DFT results

Crystal & Space group & Theory & net magnetization [μ_B/atom] \\
\hline
Ag2Sn2Te3 & P-3m1 & r2SCAN+rVV10 & 0.00 \\
Bi$_3$PtRhSb & Cm, No. 8 & r²SCAN & 0.00 \\
MgBe2F6 & I-42m & GGA-PBE & 0.00 \\
BiLiNa$_4$ & R3m, No. 160 & r2SCAN+rVV10 & 0.00 \\
BiSr$_2$Te$_2$ & Pmn2$_1$, No. 31 & r2SCAN+rVV10 & 0.00 \\
Cd$_2$MgTl & Fm-3m, No. 225 & r²SCAN & 0.00 \\
CaF$_{11}$LiZr$_2$ & C2/m, No. 12 & r²SCAN & 0.00 \\
As$_2$InK$_2$Na & Ibam, No. 72 & HSEsol & 0.00 \\
Ca$_2$O$_4$Pb & Pbam, No. 55 & r2SCAN+rVV10 & 0.00 \\
CuF$_5$LiNi & C2/c, No. 15 & r2SCAN+U & 0.00 \\
Ba$_2$MnO$_3$ & C2/c, No. 15 & r²SCAN & 0.00 \\
CdIn$_4$P$_4$Se & R3m, No. 160 & HSEsol & 0.00 \\
L1₀-ordered AgAu & - & r²SCAN & 0.00 \\
AsFe$_3$MnSb & P4mm, No. 99 & r²SCAN & 0.00 \\
Ag$_2$NbO$_6$Ru & C2, No. 5 & HSE & 0.00 \\
Pt$_3$Rb$_2$Se$_4$ & Fmmm, No. 69 & HSEsol & 0.00 \\
BeTa & Pm-3m, No. 221 & GGA-PBE & 0.00 \\
I$_2$Te & P-3m1, No. 164 & r2SCAN+rVV10 & 0.00 \\
TaTe$_2$ & P-3m1, No. 164 & r2SCAN+D4 & 0.00 \\
Cs$_2$F$_6$HgSn & Fm-3m, No. 225 & r²SCAN & 0.00 \\
Nb5ZnSi2 & I4/mcm & r²SCAN & 0.00 \\
CoF$_3$In & Pm-3m, No. 221 & r2SCAN+U & 0.00 \\
pyrite-type Se$_2$Zn & - & GGA-PBE & 0.00 \\
CoO$_2$Rb & I-42d, No. 122 & r2SCAN+U+rVV10 & 0.00 \\